Computed values

- Ta in Im-3m, free-standing 0.98 nm diameter [111] nanowire, 12 atoms per repeat: PBEsol + non-self-consistent spin-orbit coupling on rescaled r2SCAN geometries (remark: functionals differ widely on its moments) electronic density of states at the Fermi energy, N(E<sub>F</sub>) 1.49 states/(eV atom)